Compound, Space group, System, Theory, Heat of formation [eV/atom]
Ca₂Zn₃Ga, Cm, -, r2SCAN, -0.41
ZrB (zirconium monoboride), Pnma, -, r2SCAN, -0.74
Mo₂Te₃Se, P3m1, -, r2SCAN+rVV10, -0.40
HfCoGa5, P4/mmm, -, r2SCAN+rVV10, -0.36
ZrGe (zirconium monogermanide), Fm3̄m, -, r2SCAN, -0.85
spinel Ho₂CdS₄, -, -, r2SCAN, -1.96
FeSbS, P2₁/c, -, r2SCAN+rVV10, -0.29
PbSnTe2, R-3m, -, r2SCAN, -0.38
K₁₆Na₁₆GeO₃(TeO₃)₁₅, P3, -, r2SCAN, -1.60
ZrTa₃C₄, Pm3̄m, -, r2SCAN, -0.77
ScTaGe, P4/nmm, -, r2SCAN+rVV10, -0.68
CuGeON, Pmc21, -, r2SCANh, -0.66
Ag8Cd4MnSn3Se12S4, Cm, -, r2SCANh, -0.44
Sr₁₆CuCr₇Sb₈O₄₈, I4/m, -, r2SCAN+U, -2.56
DyPd₅Ge, P4/mmm, -, r2SCAN, -0.79
Pb₁₅AsSe₁₆, Im3̄m, no spin, r2SCAN+rVV10, -0.59